DFT results

According to LDA, a (10-10)-oriented TiCoGe surface in P6_3mc, #186 (slab thickness = 3.4 Å) has a net magnetic moment of 0.4 μB/atom.
At the HSE06 level, ordered Ba0.5Ca1.5AuO2Cl in Pm, #6 shows a density of 5.258 g/cm³, a mean distance to the nearest neighbour of 2.271 Å, a lattice constant a of 6.782 Å, a lattice constant b of 3.873 Å, a lattice constant c of 9.715 Å and a β of the conventional cell of 103.3 °.
At the PBEsol level, Y2Pt3Al in P6_3/mmc, #194 shows a formation energy of -1.2 eV/atom.
At the LDA level, the (110) surface of Hf2RuRh in Fm-3m (9.1 Å film) shows a density of states within about 0.2 eV of the Fermi level of 0.572 states/eV per atom.
At the PET-OMAD-S (machine-learned potential) level, VCuAl in P4/nmm, #129 (remark: without LO-TO splitting) shows a highest zone-center phonon frequency of 322 cm-1.
At the PET-OMat-S+D3(BJ) (machine-learned potential) level, neutral interstitial lithium (Li_i) in CdZn2SeTe2 in C222, #21 (24 atoms per supercell, pure elements as reference) shows a formation energy of -0.8 eV.
At the r2SCAN level, a neutral Li vacancy in LiTiIrSi in F-43m (64-atom cell) shows a mean outward shift of the defect site's first shell of neighbours of -0.063 Å and a largest shift of a host atom of 0.094 Å.
At the HSE06 level, a (100)-oriented RuSeTe surface in P2_1/c, #14 (slab thickness = 12.3 Å) shows an electron affinity of 3.7 eV.